First-principles data

Crystal  Space group  System  Functional  Remark  Result
TiNi<sub>4</sub>Al<sub>3</sub>  #139  -  DFT-r2SCAN  -  DOS near E<sub>F</sub> (about ±0.2 eV) 0.401 states/eV per atom
In<sub>2</sub>Ga<sub>3</sub>P<sub>4</sub>Sb  #8  -  DFT-PBEsol  -  CBM effective mass 0.06 mₑ
Pt<sub>6</sub>Cu<sub>8</sub>SnPb  #2  -  DFT-PBEsol  -  DOS near E<sub>F</sub> (about ±0.4 eV) 0.354 states/eV per atom
Re<sub>3</sub>Si  #225  -  DFT (LDA)  -  min. optical phonon freq. at Γ (imag. as negative) 137.4 cm^-1
Ca<sub>4</sub>Sn<sub>3</sub>O<sub>10</sub>  #139  -  N12  -  average volume per atom 13.1 Å3/atom
Pt<sub>3</sub>PbSb<sub>2</sub>  #63  -  DFT-HSE06  -  enthalpy of formation -0.50 eV atom⁻¹
Rb<sub>4</sub>TiVF<sub>10</sub>  #12  -  N12  -  net spin moment 0.19 μ_B/atom
H3Se2  P1  at 1 GPa  r²SCAN+D3(BJ)  doubtful  orientationally averaged effective hole mass (harmonic average) 1.087 mₑ
Fe2Si  P-62m  -  SCAN  -  net spin moment 1.42 μ_B/atom
Nb<sub>2</sub>MoWSe<sub>10</sub>  #115  -  DFT-r2SCAN  -  density 5.038 g cm⁻³; mean nearest-neighbour distance 2.319 Å; a 8.773 Å; unit-cell edge length c 5.376 Å; mean first-shell distance at the Se site 2.431 Å
UVC2  Pnma  -  rMS-RPBEl  -  DOS near E<sub>F</sub> (about ±0.4 eV) 0.975 states/eV per atom
Cu<sub>7</sub>Ag  #225  lattice fixed to that of Pd<sub>7</sub>Ag  BEEF-vdW  -  DOS near E<sub>F</sub> (about ±0.2 eV) 0.355 states/eV per atom; c<sub>11</sub> 52.27 GPa; c<sub>12</sub> 22.67 GPa